An O atom (of a hydroxyl; neighbours Zn at 2.09 Å (which has 4 O), In at 2.19 Å (6 O), In at 2.20 Å (6 O); H at 0.998 Å; 1.0 Å from the defect) at interstitial H (charge +1; as a hydroxyl; nearest metals In at 2.6 Å, Zn at 2.7 Å, In at 2.7 Å, In at 2.7 Å and In at 2.8 Å) in non-crystalline In–Ga–Zn oxide with [In]:[Ga]:[Zn] = 2:1:2 was studied in LAK ΔSCF on r2SCAN geometries (remark: a learned potential made the glass; without the cell's charged background, about 0.2 eV higher per unit of positive charge), where its O 1s core-level binding energy shift relative to the O average in the defect-free film equals 1.24 eV.

Within transition-state theory on optB88-vdW//r2SCAN+rVV10, the reaction Mo(CO)3(cht·H)* + H2 → MoH(CO)3* + cht·H2 on amorphous SiO2 with 4.1 OH per nm², carrying the product of O-H* + Mo(cht)(CO)3 → O-Mo(CO)3(cht·H)* (1.45 nm² cell, gas at 10 Pa) (remark: not checked against measurements; one patch of a glass that a learned potential made; the slab has a lower form) is found to have an Arrhenius activation energy of the reaction from the adsorbed state at 250 °C of 1.15 eV, a log10 of the forward rate constant from the adsorbed state (s⁻¹) at 250 °C of -0.7, a log k_b (base 10, backward reaction, s⁻¹) at 250 °C of 5.8, an activation energy from the local Arrhenius slope for gaseous product desorption at 250 °C of 1.16 eV, a common logarithm of k_des in s⁻¹ for the volatile product at 250 °C of 7.4 and a log10 of the reactive uptake coefficient at 250 °C of -13.1.